## adsorbed HI on Al3Sc(111) (mixed Al/Sc termination, I precoverage 6.0 nm⁻²), 1.16 nm² cell
rev-vdW-DF2 results
r(I–H) within the adsorbate: 1.65 Å